Simulation summary

r2SCAN with semicore states gives an In atom (bonded to 7 O at 2.09 to 2.50 Å) in In-Ga-Zn oxide (amorphous, 4:1:1 metal atomic ratio) (non-defective cell, melt-quench realization 6) (remark: such values missed their lab check, which had only other elements; a learned potential made the glass) a C_Q(¹¹⁵In) of -250 MHz.
rev-vdW-DF2 on r2SCAN+rVV10 geometries predicts that the reaction Si-O + H2 → Si-H + H-O of one molecule with one Si-O bond in vitreous ZrSiO₄ (attack on Si with 4 O ligands, at one bond of length 1.59 Å selected for a low TS, leaving O attached to 1 Si and 1 Zr at 126° relative to the bond) (remark: not checked against measurements; a learned potential made the glass; the search is unsure in glasses with a metal) has a relative energy ΔE of the reactant complex (free gas + empty glass = 0) of 0.18 eV.
LAK on r2SCAN geometries gives an O atom (bonded to 2 In and 2 Zn at 2.01 to 2.22 Å) in In-Ga-Zn oxide (amorphous, 5:1:3 metal atomic ratio) (non-defective cell, melt-quench realization 6) (remark: such values missed their lab check; a learned potential made the glass) a ¹⁷O NMR quadrupolar coupling parameter C_Q of 2.44 MHz.
r²SCAN predicts that an O atom (bonded to 3 In and 1 Ga; 3.33 Å from the defect) at an O vacancy holding two H (charge +2; as one H on metal and a hydroxyl; the missing O was bonded to 3 In and 1 Ga; nearest metals In at 2.0 Å, In at 2.2 Å, Ga at 2.4 Å, In at 2.8 Å and In at 3.8 Å) in non-crystalline In-Ga oxide of metal composition In:Ga = 1:1 (remark: not checked against measurements; a learned potential made the glass; without the cell's charged background, about 0.2 eV higher per unit of positive charge; with the core hole its sign may differ) has an O 1s binding energy shift in the initial-state approximation, relative to the O mean in the pristine film of 0.34 eV and an initial-state ΔBE(O 1s) vs. the same atom without the defect of -0.01 eV.
r²SCAN predicts that a free-standing (100) nanofilm (thickness 0.8 nm) of copper dialuminide (space group I4/mcm) (8 atomic planes, both surfaces truncated at the Al plane 1.09 Å above the next Al plane, ordered array of 3.5 O adatoms per nm² on the upper surface) (remark: partly reconstructed from the ideal cut) has a geometry-optimised interlayer separation (layers 1 and 2 from the top) of 0.305 Å, a geometry-optimised interlayer separation (layers 2 and 3 from the top) of 1.685 Å and a geometry-optimised interlayer separation (layers 3 and 4 from the top) of 0.653 Å.
LAK on r2SCAN geometries gives an O atom (bonded to 2 In and 2 Zn at 1.90 to 2.23 Å) in In-Ga-Zn oxide (amorphous, 2:3:1 metal atomic ratio) (non-defective cell, melt-quench realization 6) (remark: such values missed their lab check; a learned potential made the glass) a ¹⁷O NMR quadrupolar coupling parameter C_Q of -1.62 MHz.
HSE06-D3(BJ)//r2SCAN+rVV10 gives the etch step (*O)2SiF2 + H(g) → (*O)SiHF2 + *O• (H• breaking the Si-O back bond, from the Si side) on low-quartz SiO₂ (0001) surface capped with F at 9.7 atoms per nm² (1.44 nm² surface cell) (remark: one edge is a state of the slab's back) a calculated pre-reaction bandgap of the thin slab with surface states of 7.75 eV, an E_HOMO − E_vac of the slab before reaction of -10.33 eV, an E_LUMO − E_vac of the slab before reaction of -2.58 eV, a calculated thin-slab bandgap (transition state, surface states included) of 1.58 eV and a calculated band gap of the thin slab with adsorbed products, including surface states of 3.52 eV.
PBEsol ΔSCF on r2SCAN+rVV10 geometries predicts that a Cl atom (in Cl3Ti; bonded to Ti) of the adsorbed product of the step TiCl4 → TiCl3* + Cl* on clean rutile TiO₂(110) surface (adsorbate coverage of 0.87 per nm²) (remark: its lab check passed, but had no case like this; the product may have lower forms) has an E_B(Cl 2p3/2) (adsorbate-free surface E_vac = 0, calibrated to one experimental line) of 204.13 eV.
GGA-PBEsol gives the band of the Si-B stretch of BH bonded to B and Si (mixed with the motion of the slab's own bonds; one mode per cell) at the reacting site after the step Si-H* + B2H6 → Si-B2H5* + H2 on H-passivated Si(100)-2×1 surface made up of H–Si–Si–H dimers (cell area 1.2 nm²) (remark: not checked against measurements; the product may have lower forms; rough, from few k-points) a per-cell infrared absorption intensity summed over x and y in the surface plane of 46 km/mol.
rev-vdW-DF2 predicts that SiF₃CH₃* → CH₃* + SiF₃* on the Ni/Si-terminated NiSi(010) surface (b < a < c) (remark: not checked against measurements) has a ΔE_rxn (species adsorbed separately) of -0.63 eV.
r²SCAN gives Na at the bcc Mo Σ5 (310)[001] symmetric tilt GB (solute swapped for a Mo atom 1.2 Å from the plane of the boundary, one per 0.78 nm² of boundary area) (remark: this method missed its lab check) a dopant or impurity segregation energy, bulk Mo substitutional site as zero (negative if trapped) of -0.53 eV.
HSE06 ΔSCF on r2SCAN geometries predicts that an O atom (neighbours Ga at 1.87 Å (which has 5 O), In at 2.11 Å (6 O), In at 2.12 Å (6 O)) in In-Ga-Zn oxide (amorphous, 3:2:1 metal atomic ratio) (non-defective cell, melt-quench realization 7) (remark: not checked against measurements; a learned potential made the glass) has an oxygen 1s core-level binding energy minus its mean value in the film without defects of -0.29 eV.
LAK ΔSCF on r2SCAN geometries gives a Ga atom (neighbours O at 1.83, 1.85, 1.90 and 1.91 Å; nearest metal Zn at 2.93 Å) in In-Ga-Zn oxide (amorphous, 1:3:6 metal atomic ratio) (non-defective cell, melt-quench realization 5) (remark: not checked against measurements; a learned potential made the glass) a gallium 2p core-level binding energy minus its mean value in the film without defects of 0.08 eV.
r2SCAN+rVV10 predicts that a surface Cu atom (bonded to 9 Cu, and to Ir of the adsorbate; 0.1 Å above the adsorbate-free surface's top heavy atom; one of 4 alike) beside intact adsorbed (1,3-cyclohexadiene)(methylcyclopentadienyl)iridium on clean Cu(111) (adsorbate coverage of 0.67 per nm²) (remark: partly dissociated, with a bond stretched by over 18%) has a smallest bond length d(Cu–Cu) of 2.51 Å, a longest Cu–Cu bond length of 2.59 Å and a bond length between surface Cu and adsorbate Ir of 2.80 Å.
ωB97M-V//r2SCAN+rVV10 predicts that the reaction O-H* + O-Ga(OH)2* → (O)2Ga(OH)* + H2O (condensation; following O-H* + GaMe3 → O-GaMe2* + CH4 and then O-GaMe2* + H2O → O-GaMe(OH)* + CH4 and then O-GaMe(OH)* + H2O → O-Ga(OH)2* + CH4; the grafted Ga is bonded to one O and one OH of the surface) on hydroxylated (010) surface of β-Ga₂O₃ with terminal and bridging OH densities of 5.8 and 5.8 nm⁻², respectively (1.37 nm² surface cell) (remark: not checked against measurements; may be largely strain) has an energy of reaction to the separated products of 1.75 eV, a reaction energy to the adsorbed products, before desorption of 0.51 eV and a desorption energy of the gas-phase product of 1.24 eV.
HSE06 ΔSCF on r2SCAN geometries predicts that an In atom (neighbours O at 2.01, 2.07, 2.12, 2.17 and 2.40 Å; nearest metal In at 2.93 Å; 2.29 Å from the defect) at an O vacancy (charge +2; the missing O was bonded to 3 In; nearest metals In at 2.3 Å, In at 2.3 Å, In at 2.4 Å, Zn at 3.1 Å and In at 3.6 Å) in non-crystalline In-Zn oxide of metal composition In:Zn = 2:1 (remark: not checked against measurements; a learned potential made the glass; without the cell's charged background, about 0.2 eV higher per unit of positive charge) has an indium 3d core-level binding energy minus its mean value in the film without defects of 0.17 eV.